Crystal & Symmetry & Case & Theory & Remark & Result \\
\hline
CCHCHCHCHC + O → CCHCHCCHC + OH reaction with all species adsorbed on Ru(10$\bar{1}$1) & - & - & r2SCAN+rVV10//rev-vdW-DF2 & not checked against measurements & reaction energy (each species adsorbed separately) 0.08 eV \\
substitutional point defect O_N in an unsupported h-BN monolayer & - & - & r2SCAN+rVV10 & such values missed their lab check & transition level above valence band (+1/0) 3.36 eV; transition level relative to the vacuum level (+1/0) -2.68 eV \\
nickel monosilicide (NiSi) & Pnma & freestanding 0.67-nm-thick (010)-oriented thin film, 4 atomic layers, with 3.5 H atoms/nm² adsorbed in an ordered layer on the top face & RPBE on rescaled r2SCAN geometries & this method missed its lab check on elements' work functions & work function (mean of the top and bottom faces) 4.63 eV \\
Cu(dmap)2 adsorbed on Al-terminated θ-CuAl2(001) & - & dmap: 1-dimethylamino-2-propoxide & detailed balance with unit sticking on optB88-vdW//rev-vdW-DF2 & the same calculation in rev-vdW-DF2 missed its lab check on binding energies & log10 of the desorption rate constant in s⁻¹ (200 °C) -31.5; log10 of the desorption rate constant in s⁻¹ (300 °C) -22.7; log10 of the desorption rate constant in s⁻¹ (400 °C) -16.6 \\
clean Cu(111) & - & MoCl5 adsorbed on a full inhibitor layer of butylphosphonic acid (bound by BuPO3H2 → PC4H10O3* + ½ H2; 5.4 per nm²), 1.48 nm² cell, gas at 10 Pa & transition-state theory on rev-vdW-DF2//r2SCAN+rVV10 & not checked against measurements; the adsorbed precursor is ionized, so this holds only at about one per cell; with estimated vibrations & log10 of the equilibrium fractional coverage by the intact molecule, ignoring reactions (400 °C) -8.2 \\
gas-phase dissociation SiH3(OSiMe3) → SiH3 + OSiMe3 & - & - & CCSD(T)//ωB97X-D3(BJ) & not checked against measurements & bond dissociation energy at 0 K 5.56 eV \\
a free-standing (111) film of 5 cation layers cut from polar orthorhombic (Pca21) ZrO2 & - & polar axis c, 1×2 cell, with 1 × (OH⁻ added on the positive face and H⁺ added on the negative face) per 92 Å² cell & one-shot HSE06 on r2SCAN+rVV10 orbitals and geometries & not checked against measurements; includes the effect of the field from its faces' net charge & excess energy per surface area (mean of both faces, relative to the crystal and free H2O at 0 K) 1.053 J/m²; energy relative to the bulk monoclinic (P21/c) phase and free H2O at 0 K 363.2 meV per cation; energy change from the bare film (per pair of charges put on the faces, taking up H2O, negative if favorable) -2.196 eV \\
methylated amorphous SiO2 (a model of SiOCH), with 2.8 Si-CH3 and 1.4 OH per nm² & - & ethanol adsorbed, 1.45 nm² cell & optB88-vdW//r2SCAN+rVV10 & not checked against measurements; one patch of a glass that a learned potential made; the slab may have a lower form & molecular adsorption energy (negative if bound) -0.86 eV \\
neutral As atom interacting with a neutral Cd atom in vacuum & - & lowest electronic state found, relative to the separate atoms & scalar-relativistic ωB97M-V & not checked against measurements & interaction energy (0.7 Å apart) 756.1 eV; interaction energy (0.8 Å apart) 468.0 eV; interaction energy (0.9 Å apart) 291.0 eV; interaction energy (1 Å apart) 179.7 eV; interaction energy (1.1 Å apart) 112.3 eV; interaction energy (1.2 Å apart) 71.16 eV \\
bare TiN(100) versus amorphous SiO2 with 4.1 OH per nm² & - & initial uptake of TiI4 with no inhibitor, precursor at 10 Pa & transition-state theory on rev-vdW-DF2//r2SCAN+rVV10 (no better than guessing on published processes) & this method missed its lab check on sticking probabilities; first steps on ideal surfaces, not a film's selectivity; one patch of a glass that a learned potential made; the slab has a lower form; this approach missed its lab check on selectivity; uptake on SiO2 may be too low; uptake on TiN(100) may be too high & log10 of the uptake rate on TiN(100) over that on SiO2 (250 °C) 3.2; log10 of the uptake rate on TiN(100) over that on SiO2 (400 °C) 3.8; log10 of the uptake rate on TiN(100) over that on SiO2 (550 °C) 4.1 \\
hafnium zirconate (HfZrO$_4$) & Pc & Ti on the Hf site (Ti$_{\mathrm{Hf}}$), polar orthorhombic phase, Hf and Zr in alternate (001) planes, charge -1, spin 1/2, about C1 symmetry, nucleus: Hf with 7 O at 2.04 to 2.30 Å, 3.75 Å from the atom with the most spin & PBEsol on HSE06 geometries & - & net spin on the atom (in its Voronoi cell) 0.003 electrons \\
anatase titania & I4$_1$/amd & N–Y defect pair (N$_{\mathrm{O}}$–Y$_{\mathrm{Ti}}$), charge +1, C1 symmetry, local vibrational mode: the only one, mainly a stretch of O-N & HSE06 at r2SCAN's lattice & its lab check passed, but had no case like this & harmonic wavenumber 1209 cm-1 \\